Computed values

Crystal, Symmetry, System, Theory, Remark, Average inverse phonon lifetime due to defects at 2 THz [ns⁻¹], Average inverse phonon lifetime due to defects at 3 THz [ns⁻¹], Average inverse phonon lifetime due to defects at 4 THz [ns⁻¹], Average inverse phonon lifetime due to defects at 6 THz [ns⁻¹], Average inverse phonon lifetime due to defects at 8 THz [ns⁻¹], Average inverse phonon lifetime due to defects at 12 THz [ns⁻¹]
3C-SiC, F-43m, "Zr on Si's site, neutral, 1e20 defects/cm³", PBEsol (partly with r²SCAN force constants) + T-matrix and Boltzmann transport, "the same calculation in r2SCAN missed its lab check; from a small supercell, whose images affect the defect strongly", 1.0, 11, 220, 130, 98, 65